{"formula": "ZrSeTe", "case": "neutral missing tellurium atom in a sheet, 48-atom cell", "xc": "BEEF-vdW", "theoretical width of the largest electronic gap close to E_F [eV]": 0.299, "theoretical energy separation between the highest filled and lowest empty states [eV]": 0.000}
{"formula": "cubic TiC", "xc": "MS0", "N(E) within ~0.4 eV of E_F [states/eV per atom]": 0.119}